First-principles data

[r²SCAN] hexagonal LaH₃ (P6₃cm): computed least direct gap = 1.17 eV; vs measured: LaH3 (Fm-3m): optical gap = 1.87 eV
[HSE06] orthorhombic LiPbBr₃ (Pnma): computed least direct gap = 4.04 eV
[HSE06] rhombohedral Li₂HfWO₆ (R3): computed least direct gap = 4.74 eV
[PBE] rhombohedral CaHf₂N₂Se₂ (R3̄m): computed least direct gap = 2.11 eV
[r²SCAN] tetragonal CeSiO₄ (I4₁/amd): computed least direct gap = 1.87 eV
[HSE06] rhombohedral RbSmTe₂ (R3̄m) (remark: 4f levels left out): computed least direct gap = 2.77 eV
[HSE06] rhombohedral MgHfO₃ (R3̄): computed least direct gap = 6.79 eV, density = 7.25 g/cm³, energy above competing phases = 55 meV/atom
[r²SCAN+D4] orthorhombic SiHBr₃ (Pnma): computed least direct gap = 5.17 eV
[HSE06] MgSO4 (Cmcm): computed least direct gap = 7.82 eV, density = 2.97 g/cm³, energy above competing phases = -64 meV/atom; vs measured: density = 2.93 g/cm³
[r²SCAN+rVV10] tetragonal Li₂MgSiSe₄ (I4̄2m): computed least direct gap = 2.92 eV
[HSE06] monoclinic K₃AgSnS₄ (P2/c): computed least direct gap = 2.15 eV
[r²SCAN+rVV10] Ca2BC2N2(CN) (Cm): computed least direct gap = 1.17 eV
[PBE] monoclinic NaAg₂TaO₄ (C2/c): computed least direct gap = 2.08 eV
[HSE06] tetragonal Fr₂Sr₂BiAs (P4mm): computed least direct gap = 1.21 eV
[HSE06] monoclinic KHBPO₅ (Cc): computed least direct gap = 7.46 eV
[HSEsol] trigonal BaMg₂Sb₂ (P3̄m1): computed least direct gap = 2.16 eV, density = 4.51 g/cm³, energy above competing phases = -111 meV/atom; vs measured: density = 4.47 g/cm³ (Al2CaSi2 type, X-ray density)